[PBEsol (partly with r2SCAN force constants) + T-matrix and Boltzmann transport] cubic BAs (F-43m), Ti on B's site, charge -1, 2 unpaired electrons, Ti relaxed off the site, like an interstitial beside a vacancy, no free-carrier scattering, 1e20 defects/cm³ (remark: the same calculation in r2SCAN missed its lab check on dopants that give free carriers; leaves out scattering by the defect's spin or reorientation; from a small supercell, whose images affect the defect strongly; sensitive to a small gap between the defect's levels): lattice thermal conductivity at 300 K (free paths limited by boundaries to 20 nm) = 13.1 W/(m K), lattice thermal conductivity at 300 K (free paths limited by boundaries to 100 nm) = 24.6 W/(m K), lattice thermal conductivity at 300 K (free paths limited by boundaries to 1000 nm) = 39.5 W/(m K)